DFT results

At the PBE level, hexagonal Ca1 Co2 Mg9 in P6/mmm, hexagonal shows a near-Fermi-level density of states (DOS, window half-width ≈ 0.4 eV) of 0.764 states/eV per atom. According to B3LYP, tetragonal Ca2 Na1 O10 Ta3 in P4/mmm, tetragonal has a calculated E_gap of 4.01 eV. At the PET-OMat-S (machine-learned potential) level, orthorhombic N3 Nb1 Zr2 in Cmmm, orthorhombic shows a ΔE_f of -1.53 eV/atom. At the HSE06@PBE level, tetragonal calcium zirconium trioxide in P4mm, tetragonal shows a calculated lowest direct bandgap of 5.649 eV. At the PBEsol level, CoFeB in Ima2 shows a unit-cell edge length a of 4.147 Å, a cell parameter along the b axis of 4.976 Å, a unit-cell parameter c of 4.968 Å, a crystal density of 8.136 g/cm^3, an average nearest-neighbor distance of 2.104 Å and a shortest B–neighbor distance in the first coordination shell of 2.074 Å. At the PW91 level, Zr4Al3 in P6/mmm shows a near-Fermi-level density of states (DOS, window half-width ≈ 0.2 eV) of 0.528 states/eV per atom. According to MACE-MPA-0 (machine-learned potential), tetragonal K1 La1 O6 Ru2 in I-42m, tetragonal has a ΔE_f of -1.82 eV/atom. According to PBE, orthorhombic Hf1 O6 Sr2 Zr1 in Pmm2, orthorhombic has an average volume per atom of 14.4 Å3/atom. At the PBEsol level, orthorhombic ordered Ge0.5Si0.5O2 in Cmmm, orthorhombic (biaxially strained by +1.5% in the (001) plane) shows a maximum distance from Ge to its first-shell neighbors of 1.963 Å and a lattice strain perpendicular to the (001) planes of -0.812 %. According to r2SCAN, tetragonal Ba1 Ca1 Hf2 O6 in P4/mmm, tetragonal (remark: doubtful) has a direction-averaged hole mass m_h (harmonic mean) of 1.257 mₑ. At the HSE06@PBE level, monoclinic Al1 La2 Lu1 O6 in C2/m, monoclinic (-1.6% strain applied along the [001] axis) shows a calculated lowest direct bandgap of 6.245 eV. According to PBE, CrTaO2S2 in Cmmm (on the lattice of CrVO2S2) has an average nearest-neighbor distance of 2.060 Å and a mean bond length between the Ta site and its 2 nearest neighbours of 1.966 Å. At the PBEsol level, rhombohedral In1 O6 Sc1 Zn3 in R3m, rhombohedral (lattice fixed to that of Zn3InGaO6) shows a direction-averaged hole mass m_h (harmonic mean) of 0.998 mₑ. According to PET-OMat-S (machine-learned potential), tetragonal Co1 Cu1 in P4/nmm, tetragonal (remark: without LO-TO splitting) has an ω_max(Γ) of 274 1/cm. At the PBE+D3(BJ) level, trigonal Pt1 S1 Se3 V1 in P3m1, trigonal shows a near-Fermi-level density of states (DOS, window half-width ≈ 0.2 eV) of 0.463 states/eV per atom, a spin polarisation of the electronic states near the Fermi level of 76.57 % and a maximum local spin moment of 1.348 μ_B. According to r2SCAN, cubic Li1 O6 Os1 Sn2 in Fm-3m, cubic has a near-Fermi-level density of states (DOS, window half-width ≈ 0.2 eV) of 0.297 states/eV per atom. At the r2SCAN level, tetragonal Al2 Pt1 Rh1 in P4/mmm, tetragonal (remark: doubtful: it includes the strain energy of another functional's geometry) shows a ΔE_f of -1.05 eV/atom. According to PBEsol, orthorhombic Ag2 Au1 Bi2 in Cmce, orthorhombic (biaxially strained by +1.2% in the (100) plane) has an average volume per atom of 22.7 Å3/atom. According to GFN1-xTB (tight binding), a nanosheet of Pt1 S4 Zr1 (in-plane uniaxial ε = +2%, ⊥ shortest lattice translation, other dimensions kept constant) has a lowest zone-centre optic mode frequency (negative when imaginary) of 33.18 1/cm. According to PBEsol, SnNbH4 in R-3m (on the lattice of TiNbH4) has a near-Fermi-level density of states (DOS, window half-width ≈ 0.2 eV) of 0.388 states/eV per atom. According to vdW-DF2, monoclinic Al2 Ga2 O8 Sn1 in C2/m, monoclinic (biaxially strained by +1% in the (001) plane) (remark: doubtful) has a direction-averaged hole mass m_h (harmonic mean) of 3.140 mₑ. At the PBEsol level, hexagonal Mn3 Pt2 W3 in P-6m2, hexagonal (biaxially strained by +1.5% in the (11-20) plane) shows a near-Fermi-level density of states (DOS, window half-width ≈ 0.2 eV) of 0.965 states/eV per atom, a strain energy per atom of 8.968 meV/atom and a mean in-plane stress σ_∥ (positive = tensile) of 7.005 GPa. At the r2SCAN level, monoclinic Ba1 F2 I2 Mg1 in Cm, monoclinic shows a mean first-shell distance ⟨R⟩ for the I site of 2.878 Å. At the PBE level, kieserite-type MgH2SeO5 (+3% strain applied along the [010] axis) shows a unit-cell edge length a of 6.919 Å, a cell parameter along the b axis of 8.551 Å, a unit-cell parameter c of 7.695 Å, a crystal density of 3.002 g/cm^3, an average nearest-neighbor distance of 1.488 Å and a shortest Se–neighbor distance in the first coordination shell of 1.659 Å. According to r2SCAN, orthorhombic Bi1 K1 O6 Sn2 in Amm2, orthorhombic has an average electron effective mass of 0.33 mₑ. At the PBE level, Hf2ZrNb2N5 in R-3m (+1% biaxial strain in the (0001) plane) shows a lattice strain perpendicular to the (0001) planes of -1.013 %. Experimentally, MgO (Fm-3m) has a band gap of 7.8 eV (rock-salt, approximate). At the PBE0@PBE level, MgO in Fm-3m shows a calculated lowest direct bandgap of 7.203 eV. At the PET-OMat-S (machine-learned potential) level, tetragonal Fe1 Mn1 in P4/mmm, tetragonal (biaxially strained by -1.5% in the (100) plane) shows a strain energy per atom of 5.367 meV/atom and a mean in-plane stress σ_∥ (positive = tensile) of -5.293 GPa. At the PBEsol+SOC level, a sheet of SnSiS2Se2 (+1.2% biaxial strain in its plane) (remark: doubtful) shows an EA of 5.64 eV. At the r2SCAN level, monoclinic Hf1 Nb1 O8 Ti2 in Cm, monoclinic (remark: doubtful) shows a near-Fermi-level density of states (DOS, window half-width ≈ 0.4 eV) of 0.338 states/eV per atom. According to PBE+D3(BJ), trigonal Mo1 Nb1 S2 Se2 in P3m1, trigonal (biaxially strained by -0.8% in the (0001) plane) has a unit-cell edge length a of 3.260 Å, a unit-cell parameter c of 12.34 Å, a crystal density of 6.009 g/cm^3, an average nearest-neighbor distance of 2.470 Å, a shortest Se–neighbor distance in the first coordination shell of 2.534 Å and a maximum distance from Se to its first-shell neighbors of 2.579 Å. At the HSE06@PBE level, Cd4S2SeTe in Cm (+3% uniaxial strain along [010], other dimensions held) shows a calculated E_gap of 1.27 eV.